DFT results

[r2SCAN+rVV10 shifted to the HSE06 gap] MnSe₄SrY (P2₁/m, #11): direct absorption at 589 nm = 18 per μm
[r2SCAN+rVV10 shifted to the HSE06 gap] C28H22Cl4O4 (P-1): direct absorption at 589 nm = 26 per μm
[r2SCAN+U shifted to the HSE06 gap] TlUCl4 (C2/c): direct absorption at 589 nm = 2.1 per μm
[r2SCAN shifted to the HSE06 gap] K₂O₁₂RhTe₃ (R-3m, #166): direct absorption at 589 nm = 9.0 per μm
[r2SCAN+U shifted to the HSE06 gap] K2PaV2O7 (C2/m): direct absorption at 589 nm = 14 per μm
[r2SCAN shifted to the HSE06 gap+SOC] HfNa₂PbTe₄ (P2/m, #10): direct absorption at 589 nm = 25 per μm
[r2SCAN+rVV10 shifted to the HSE06 gap] TlHg2PdBr8 (P-1): direct absorption at 589 nm = 5.1 per μm
[r2SCAN+U shifted to the HSE06 gap] Fe₁₇O₁₈ (P-1, #2): direct absorption at 589 nm = 5.2 per μm
[r2SCAN shifted to the HSE06 gap] Ba4Ir3TaO12 (R-3m): direct absorption at 589 nm = 29 per μm
[r2SCAN+rVV10 shifted to the HSE06 gap] Ba2N2Se (C2/c): direct absorption at 589 nm = 35 per μm
[r2SCAN shifted to the HSE06 gap] MgNb3O8 (Cm): direct absorption at 589 nm = 17 per μm
[r2SCAN shifted to the HSE06 gap] Cs₂F₁₂Hg₃Rb (C2, #5): direct absorption at 589 nm = 16 per μm
[r2SCAN shifted to the HSE06 gap] CdO₆RhSr₃ (R-3c, #167): direct absorption at 589 nm = 30 per μm
[r2SCAN shifted to the HSE06 gap] AlFrH₂ (Cmcm, #63): direct absorption at 589 nm = 12 per μm
[r2SCAN shifted to the HSE06 gap] AgPdPtF6 (P42nm): direct absorption at 589 nm = 26 per μm
[r2SCAN shifted to the HSE06 gap] AsMnORb (Pmc2₁, #26): direct absorption at 589 nm = 42 per μm